First-principles data

1. reaction Ru(chd)(CO)3* + O* → Ru(cyclo[CH2CHCHCHCHCH])(CO)3* + OH* on Ru(10-11), chd: 1,3-cyclohexadiene: RPBE//rev-vdW-DF2 (remark: this method puts whole depositions too far uphill; an adsorbate's ring lies on the surface, and has nearly left its metal) ΔE_rxn (species adsorbed separately) -0.14 eV
2. *PF3 → *PF2 + *F on the Co/Si-terminated CoSi2(110) facet: optB88-vdW//rev-vdW-DF2 (remark: not checked against measurements) ΔE_rxn (species adsorbed separately) 0.02 eV
3. reaction Al(dmap)(CH3)2* → Al(dmap)(CH3)* + CH3* on Al/Cu-terminated η2-CuAl(001) (axes b < c < a), dmap: 1-dimethylamino-2-propoxide: r²SCAN+rVV10//rev-vdW-DF2 (remark: this method puts whole depositions too far uphill) ΔE_rxn (species adsorbed separately) -0.02 eV
4. dissociation of adsorbed CH3OH into CH2OH* and H* on Ir(111) bearing 1.9 hexafluoroacetylacetonate per nm², 1.61 nm² cell, hfac: hexafluoroacetylacetonate: RPBE//rev-vdW-DF2 (remark: not checked against measurements) ΔE_rxn (species adsorbed separately) 0.13 eV
5. reaction AlCpCl* → AlCl* + (Cp)* on Al-terminated Ni2Al3(10-11): optB88-vdW//rev-vdW-DF2 (remark: this method puts whole depositions too far uphill) ΔE_rxn (species adsorbed separately) -0.66 eV
6. SiCl2F2* → SiCl2F* + F* on the Ni/Si-terminated NiSi(010) surface (lattice parameters b < a < c): RPBE//rev-vdW-DF2 (remark: not checked against measurements) ΔE_rxn (species adsorbed separately) -0.55 eV
7. Al(C2H5)3* + NiCl2* → Al(C2H5)3Cl* + NiCl* step on the (100) surface of NiAl with Al termination: r²SCAN+rVV10//rev-vdW-DF2 (remark: this method puts whole depositions too far uphill) ΔE_rxn (species adsorbed separately) 0.08 eV
8. GaN(0001) with Cl at three quarters of a monolayer relative to the top Ga layer, etch step *GaCl + *N + HF(g) + H2O(g) → *GaCl-F + *N-H + H2O(g), where F is shared with Ga and Ga (HF splitting its H-F bond over GaCl and N, with H2O as the proton's relay), 1.05 nm² cell, N site starting with 1.93, 1.94, 1.95 and 1.98 Å bonds to Ga: ωB97M-V//r²SCAN+rVV10 (remark: not checked against measurements; other bonds change too; the polar slab has an unscreened field; the product isn't quite the equation's) reaction energy at infinite separation of both reactants and products 0.64 eV, reaction energy before product desorption, relative to the separated reactants -0.31 eV, E_des(product) 0.95 eV
9. hydrogen-free a-SiOC containing 9 at.% carbon (Si42C10O64 cell), reaction Si-O + HBr → Si-Br + H-O of one molecule with one Si-O bond, at a typical Si–O–Si linkage of 129°, breaking bond 1.66 Å, target Si bonded to 3 O and 1 C, leaving O to 2 Si: r²SCAN on r²SCAN+rVV10 geometries (remark: the same calculation in r2SCAN+rVV10 missed its lab check on reaction energies; the glass is a bond-switching model; the attacked bond doesn't fully break) product-state energy with the free molecule plus empty glass as the zero of energy (negative = more stable) 1.95 eV
10. β-Si3N4(0001) with 6.0 NH2 and 6.0 NH per nm², etch step (*N)SiF3 + ClF3(g) → *N(ClF2) + SiF4(g) (ClF3 breaking the last Si-N back bond; once the site has reacted with 2 HF), 1.50 nm² cell: ωB97M-V//r²SCAN+rVV10 (remark: not checked against measurements) reaction energy at infinite separation of both reactants and products -2.27 eV
11. reaction Ti(CH3)Cp2* → TiCp2* + CH3* on Si/Ti-terminated C54-TiSi2(131) (axes a < b < c): RPBE//rev-vdW-DF2 (remark: this method puts whole depositions too far uphill; an adsorbate's ring lies on the surface, and has nearly left its metal) ΔE_rxn (species adsorbed separately) -0.65 eV
12. reaction Ti(CH3CH(CH2)CH3)CpCl2* → TiCpCl2* + CH3CH(CH2)CH3* on Al-terminated γ-TiAl(110): RPBE//rev-vdW-DF2 (remark: this method puts whole depositions too far uphill; may include the slab's own magnetism) ΔE_rxn (species adsorbed separately) -1.11 eV
13. reaction cyclo[C(CH3)(SiH)CHCHCHCH]* → cyclo[C(CH3)(Si)CHCHCHCH]* + H* on Si-terminated ZrSi2(021) (axes c < a < b): optB88-vdW//rev-vdW-DF2 (remark: not checked against measurements) ΔE_rxn (species adsorbed separately) -0.55 eV
14. AlH(CH3)2* → AlH(CH3)* + CH3* step on a mixed Al/Ir-terminated IrAl(110) slab carrying 7.8 co-adsorbed CH3 per nm² beforehand, lateral cell area: 1.02 nm²: optB88-vdW//rev-vdW-DF2 (remark: this method puts whole depositions too far uphill; an adsorbed state may be short-lived; the surface itself rearranges; the layer rearranges into a higher form than its reference, and a lower one may exist) ΔE_rxn (species adsorbed separately) 0.60 eV
15. reaction Me-amd* + HI* → HMe-amd* + I* on Co(0001), HMe-amd: N,N'-dimethylacetamidine, Me-amd: N,N'-dimethylacetamidinate: rev-vdW-DF2 (remark: not checked against measurements) ΔE_rxn (species adsorbed separately) -1.67 eV
16. α-cristobalite SiO2(101) with 4.9 single Si-OH groups per nm², reaction O-Zr(NMe2)3* + O → O-Zr(NMe2)2(NMeCH2)* + OH (hydrogen abstraction by a radical; following O-H* + Zr(NMe2)4 → O-Zr(NMe2)3* + HNMe2; the grafted Zr is bonded to one O and one OH of the surface), lateral cell area of 1.63 nm²: rev-vdW-DF2//r²SCAN+rVV10 (remark: not checked against measurements; the starting surface has a lower form) energy of the separated products relative to the separated reactants, at the best site found -0.86 eV
17. Hf2Si2O5N2 with an amorphous structure, reaction Hf-O + HBr → Hf-Br + H-O of one molecule with one Hf-O bond, averaged over 3 representative bonds: r²SCAN+rVV10 (remark: this method missed its lab check on reaction energies; a learned potential made the glass; the search is unsure in glasses with a metal; many such bonds gave no path; at some sites the attacked bond doesn't fully break) product-state energy with the free molecule plus empty glass as the zero of energy (negative = more stable) 1.56 eV
18. the reaction RuCp2* → Ru(cyclo[CCHCHCHCH])(Cp)* + H* on Al/Ru-terminated RuAl(110): RPBE//rev-vdW-DF2 (remark: this method puts whole depositions too far uphill; an adsorbate's ring lies on the surface, and has nearly left its metal) ΔE_rxn (species adsorbed separately) -1.08 eV
19. Rh(acac)2(a) + O(a) = Rh(acac)(a) + CH3C(O)2CHC(CH3)O(a) on Rh(100), acac: acetylacetonate: RPBE//rev-vdW-DF2 (remark: this method puts whole depositions too far uphill) ΔE_rxn (species adsorbed separately) 0.19 eV
20. the reaction CCHCH2CHCCH2CH2CO* + O* → CCHCH2CHCCHCH2CO* + OH* on Pt(111): rev-vdW-DF2 (remark: not checked against measurements) ΔE_rxn (species adsorbed separately) 0.04 eV
21. the reaction Zr(CH2)(CH3)* → Zr(CH3)* + CH2* on Al-terminated D023-ZrAl3(110): r²SCAN+rVV10//rev-vdW-DF2 (remark: this method puts whole depositions too far uphill) ΔE_rxn (species adsorbed separately) 0.26 eV
22. bare bixbyite Sc2O3(111), ligand transfer O* + CCl4 → O-CCl3* + Cl*, which hands Cl to a top Sc atom (originally bonded to 5 O), 1.67 nm² cell: HSE06-D3(BJ)//r²SCAN+rVV10 (remark: not checked against measurements; the ligand ends on another atom) ΔE from the separated reactants to the product -3.51 eV
23. AlH2* + CuI* → AlH2I* + Cu* reaction on the θ phase of CuAl2, (101) surface, Al/Cu-terminated: RPBE//rev-vdW-DF2 (remark: this method puts whole depositions too far uphill) ΔE_rxn (species adsorbed separately) -0.14 eV
24. Ge(100)-(2×1) saturated with coadsorbed OH and H (one of each per dimer, OH in a same-side arrangement along the row), etch step (*Ge)2(*GeH)Ge(OH) + HBr(g) → (*Ge)2GeBr(OH) + *GeH2 (HBr breaking the Ge-Ge dimer bond), reactive Ge, pre-reaction bond lengths O 1.80, Ge 2.44, Ge 2.45, Ge 2.51 Å, 2.51 Å bond broken, 1.28 nm² supercell: RPBE//r²SCAN+rVV10 (remark: not checked against measurements) reaction energy ΔEr (product relative to isolated reactants) -0.18 eV